{"compound": "Na₂AlBO₄", "space_group": "#82", "method": "r²SCAN", "volumetric mass density [g cm⁻³]": 2.98, "decomposition energy ΔEd (compound minus competing phases) [meV atom⁻¹]": 49, "cohesive energy Ec [eV per atom]": 5.49}
{"compound": "iron(III) selenide", "space_group": "#12", "method": "PBE", "volumetric mass density [g cm⁻³]": 4.69, "decomposition energy ΔEd (compound minus competing phases) [meV atom⁻¹]": 77, "cohesive energy Ec [eV per atom]": 3.80, "Fermi-level density of states [per eV per atom]": 0.30}
{"compound": "Ba₃SrPa₂O₉", "space_group": "#164", "method": "r²SCAN", "volumetric mass density [g cm⁻³]": 6.78, "decomposition energy ΔEd (compound minus competing phases) [meV atom⁻¹]": 42, "cohesive energy Ec [eV per atom]": 6.54}
{"compound": "Sr₂Ga", "space_group": "#139", "method": "r²SCAN", "volumetric mass density [g cm⁻³]": 3.60, "cohesive energy Ec [eV per atom]": 2.35}
{"compound": "Cu2WS4", "space_group": "P-42m", "method": "r2SCAN+rVV10", "volumetric mass density [g cm⁻³]": 4.85, "cohesive energy Ec [eV per atom]": 4.65}
{"compound": "Pb₃Bi₂Te₆", "space_group": "#166", "method": "r²SCAN", "volumetric mass density [g cm⁻³]": 7.73, "decomposition energy ΔEd (compound minus competing phases) [meV atom⁻¹]": 1}
{"compound": "LaRh2Pt3", "space_group": "P6/mmm", "method": "r²SCAN", "volumetric mass density [g cm⁻³]": 14.25, "decomposition energy ΔEd (compound minus competing phases) [meV atom⁻¹]": 39, "cohesive energy Ec [eV per atom]": 5.95, "Fermi-level density of states [per eV per atom]": 0.93}
{"compound": "Fr₂CsYBr₆", "space_group": "#87", "method": "r2SCAN+rVV10", "volumetric mass density [g cm⁻³]": 4.38}